First-principles data

Within r2SCAN meta-GGA, tetragonal Al<sub>3</sub>CoSc<sub>4</sub> (#123) is found to have a mean Bader basin volume (Sc) of 12.1 Å³, a mean Bader basin volume (Co) of 22.1 Å³ and a mean Bader basin volume (Al) of 25.5 Å³.
tetragonal AlRu<sub>5</sub>Sc<sub>2</sub>B<sub>2</sub> (#127) was studied in r2SCAN meta-GGA, where its mean Bader basin volume (Sc) equals 9.7 Å³, its mean Bader basin volume (Ru) equals 17.9 Å³, its mean Bader basin volume (Al) equals 6.2 Å³ and its mean Bader basin volume (B) equals 7.7 Å³.
Within r2SCAN meta-GGA, monoclinic La<sub>4</sub>CO<sub>3</sub> (#13) is found to have a mean Bader basin volume (La) of 20.9 Å³, a mean Bader basin volume (C) of 18.6 Å³ and a mean Bader basin volume (O) of 14.2 Å³.
Within r2SCAN meta-GGA, orthorhombic Pd<sub>2</sub>Sc<sub>2</sub>Si<sub>3</sub> (#63) is found to have a mean Bader basin volume (Sc) of 11.3 Å³, a mean Bader basin volume (Pd) of 18.9 Å³ and a mean Bader basin volume (Si) of 18.1 Å³.
Within r2SCAN meta-GGA, triclinic CsReH<sub>5</sub>P<sub>3</sub>O<sub>12</sub> (#2) is found to have a mean Bader basin volume (Cs) of 38.2 Å³, a mean Bader basin volume (Re) of 12.4 Å³, a mean Bader basin volume (H) of 1.4 Å³, a mean Bader basin volume (P) of 2.9 Å³ and a mean Bader basin volume (O) of 17.3 Å³.
Within r2SCAN meta-GGA, cubic SnRh<sub>7</sub> (#225) is found to have a mean Bader basin volume (Rh) of 14.5 Å³ and a mean Bader basin volume (Sn) of 13.4 Å³.
Within r2SCAN meta-GGA, Zr6AuTe2 (P-62m) is found to have a mean Bader basin volume (Zr) of 18.3 Å³, a mean Bader basin volume (Au) of 28.0 Å³ and a mean Bader basin volume (Te) of 31.1 Å³.
tetragonal SnGa<sub>5</sub>In<sub>8</sub> (#82) was studied in r2SCAN meta-GGA, where its mean Bader basin volume (In) equals 24.9 Å³, its mean Bader basin volume (Ga) equals 22.4 Å³ and its mean Bader basin volume (Sn) equals 28.6 Å³.
Within r²SCAN+rVV10, monoclinic PaAgNa<sub>2</sub>Cl<sub>8</sub> (#10) is found to have a mean Bader basin volume (Na) of 9.6 Å³, a mean Bader basin volume (Ag) of 22.3 Å³, a mean Bader basin volume (Pa) of 17.6 Å³ and a mean Bader basin volume (Cl) of 33.3 Å³.
Ca2Pd3Au9 (C222) was studied in r2SCAN meta-GGA, where its mean Bader basin volume (Ca) equals 13.1 Å³, its mean Bader basin volume (Pd) equals 16.4 Å³ and its mean Bader basin volume (Au) equals 20.8 Å³.
cubic InFe<sub>4</sub>Sc (#216) was studied in r2SCAN meta-GGA, where its mean Bader basin volume (Sc) equals 10.9 Å³, its mean Bader basin volume (Fe) equals 14.6 Å³ and its mean Bader basin volume (In) equals 19.6 Å³.
Within r²SCAN+rVV10, SrEr2Se4 (Pnma) is found to have a mean Bader basin volume (Sr) of 19.4 Å³, a mean Bader basin volume (Er) of 15.5 Å³ and a mean Bader basin volume (Se) of 34.3 Å³.
Within r2SCAN meta-GGA, hexagonal KAmO<sub>5</sub>C (#194) is found to have a mean Bader basin volume (K) of 18.8 Å³, a mean Bader basin volume (Am) of 15.3 Å³, a mean Bader basin volume (C) of 3.0 Å³ and a mean Bader basin volume (O) of 14.9 Å³.
Within r2SCAN meta-GGA, Nb2Co5ZnB2 (P4/mbm) is found to have a mean Bader basin volume (Nb) of 12.7 Å³, a mean Bader basin volume (Co) of 11.3 Å³, a mean Bader basin volume (Zn) of 11.8 Å³ and a mean Bader basin volume (B) of 7.8 Å³.
orthorhombic ZnIr<sub>2</sub>Hf<sub>3</sub> (#65) was studied in r2SCAN meta-GGA, where its mean Bader basin volume (Hf) equals 13.4 Å³, its mean Bader basin volume (Ir) equals 23.9 Å³ and its mean Bader basin volume (Zn) equals 16.8 Å³.
orthorhombic TaTi<sub>2</sub>B<sub>4</sub> (#71) was studied in r2SCAN meta-GGA, where its mean Bader basin volume (Ti) equals 9.7 Å³, its mean Bader basin volume (Ta) equals 11.4 Å³ and its mean Bader basin volume (B) equals 9.6 Å³.
hexagonal RuZr<sub>3</sub>Sc<sub>3</sub>Te<sub>2</sub> (#189) was studied in r2SCAN meta-GGA, where its mean Bader basin volume (Sc) equals 12.1 Å³, its mean Bader basin volume (Zr) equals 20.4 Å³, its mean Bader basin volume (Ru) equals 30.3 Å³ and its mean Bader basin volume (Te) equals 32.2 Å³.
Within r²SCAN+rVV10, orthorhombic CaAgTl<sub>2</sub>Cl<sub>5</sub> (#36) is found to have a mean Bader basin volume (Tl) of 29.6 Å³, a mean Bader basin volume (Ag) of 21.8 Å³, a mean Bader basin volume (Ca) of 13.2 Å³ and a mean Bader basin volume (Cl) of 29.8 Å³.
hexagonal Sn<sub>3</sub>La (#194) was studied in r2SCAN meta-GGA, where its mean Bader basin volume (La) equals 24.2 Å³ and its mean Bader basin volume (Sn) equals 29.4 Å³.
trigonal ordered BiTeBr<sub>0.5</sub>Cl<sub>0.5</sub> (#156) was studied in r²SCAN+rVV10, where its mean Bader basin volume (Bi) equals 25.7 Å³, its mean Bader basin volume (Te) equals 41.6 Å³, its mean Bader basin volume (Br) equals 37.5 Å³ and its mean Bader basin volume (Cl) equals 32.0 Å³.
Within r2SCAN meta-GGA, tetragonal CuPt<sub>2</sub>ScSr (#119) is found to have a mean Bader basin volume (Sr) of 18.0 Å³, a mean Bader basin volume (Sc) of 11.2 Å³, a mean Bader basin volume (Pt) of 28.4 Å³ and a mean Bader basin volume (Cu) of 16.8 Å³.
tetragonal AuPd<sub>3</sub>Ni<sub>2</sub> (#123) was studied in r2SCAN meta-GGA, where its mean Bader basin volume (Ni) equals 10.7 Å³, its mean Bader basin volume (Pd) equals 15.2 Å³ and its mean Bader basin volume (Au) equals 17.2 Å³.
triclinic C<sub>12</sub>H<sub>10</sub>Br<sub>4</sub>Hg<sub>2</sub>N<sub>4</sub> (#2) was studied in r²SCAN+rVV10, where its mean Bader basin volume (Hg) equals 22.7 Å³, its mean Bader basin volume (C) equals 10.2 Å³, its mean Bader basin volume (N) equals 13.4 Å³, its mean Bader basin volume (H) equals 6.0 Å³ and its mean Bader basin volume (Br) equals 36.7 Å³.
rhombohedral In<sub>2</sub>TbKCl<sub>6</sub> (#146) was studied in r²SCAN+rVV10, where its mean Bader basin volume (K) equals 20.9 Å³, its mean Bader basin volume (Tb) equals 15.6 Å³, its mean Bader basin volume (In) equals 33.8 Å³ and its mean Bader basin volume (Cl) equals 33.7 Å³.
Within r2SCAN meta-GGA, tetragonal BiPd<sub>9</sub>Mg<sub>2</sub> (#123) is found to have a mean Bader basin volume (Mg) of 5.4 Å³, a mean Bader basin volume (Pd) of 17.9 Å³ and a mean Bader basin volume (Bi) of 18.2 Å³.
tetragonal Y<sub>2</sub>Ge<sub>2</sub>Bi (#127) was studied in r2SCAN meta-GGA, where its mean Bader basin volume (Y) equals 17.1 Å³, its mean Bader basin volume (Ge) equals 26.8 Å³ and its mean Bader basin volume (Bi) equals 33.7 Å³.
Within r²SCAN+rVV10, K2PbPuS4 (P2/m) is found to have a mean Bader basin volume (K) of 21.3 Å³, a mean Bader basin volume (Pb) of 24.6 Å³, a mean Bader basin volume (Pu) of 19.4 Å³ and a mean Bader basin volume (S) of 32.6 Å³.
Within r²SCAN+rVV10, CaGa2Bi2 (R-3m) is found to have a mean Bader basin volume (Ca) of 15.9 Å³, a mean Bader basin volume (Ga) of 22.5 Å³ and a mean Bader basin volume (Bi) of 43.2 Å³.
Within r²SCAN+rVV10, C14H13N3O2 (P-1) is found to have a mean Bader basin volume (C) of 9.7 Å³, a mean Bader basin volume (H) of 6.2 Å³, a mean Bader basin volume (O) of 15.4 Å³ and a mean Bader basin volume (N) of 15.3 Å³.
monoclinic PdTl<sub>2</sub>F<sub>4</sub> (#12) was studied in r2SCAN meta-GGA, where its mean Bader basin volume (Tl) equals 27.9 Å³, its mean Bader basin volume (Pd) equals 20.7 Å³ and its mean Bader basin volume (F) equals 14.2 Å³.
Within r2SCAN meta-GGA, tetragonal Ag<sub>4</sub>Mg<sub>2</sub>Sr (#139) is found to have a mean Bader basin volume (Sr) of 18.9 Å³, a mean Bader basin volume (Mg) of 7.5 Å³ and a mean Bader basin volume (Ag) of 28.8 Å³.
monoclinic OsNaH<sub>2</sub>Cl<sub>8</sub> (#12) was studied in r²SCAN+rVV10, where its mean Bader basin volume (Na) equals 9.3 Å³, its mean Bader basin volume (Os) equals 12.9 Å³, its mean Bader basin volume (H) equals 3.7 Å³ and its mean Bader basin volume (Cl) equals 30.2 Å³.